Formula, Symmetry, Case, Method, Lowest zone-center optical phonon frequency (negative if imaginary) [cm⁻¹]
Be₃Hg₃SeTe₅, P3m1, -, MACE-MPA-0 (machine-learned potential), 14.14
MnPd₅Ni₆, Pmm2, -, MACE-MPA-0 (machine-learned potential), 42.57
KSbBr₄, C2/m, -, SevenNet-0+D3(BJ) (machine-learned potential), -52.43
Na₅H₄F, R3̄m, -, PET-MAD-S 1.6 (machine-learned potential), 75.43
Cd₅HgSe₃Te₃, P3m1, -, Stillinger-Weber (force field), 25.91
LaGa2, P6/mmm, +2% uniaxial strain along [1-100], PET-OMat-S (machine-learned potential), 43.16
Mn₄Co₃Pd, P4/mmm, -, PET-OMat-S (machine-learned potential), 91.54
Sb₃Al₂N₃P₂, Cm, -, PET-OMat-S (machine-learned potential), 44.83
Ca₂IrPdZn, Imm2, -, PET-OMat-S (machine-learned potential), 101.2
diyttrium triselenide, Ia3̄, -, MACE-MPA-0 (machine-learned potential), 48.01
WSnPt₂S₈, C2/m, -, GFN1-xTB (tight binding), -84.21
Hf₂NbMo₃, R3̄m, -, PET-MAD-S 1.6 (machine-learned potential), 122.0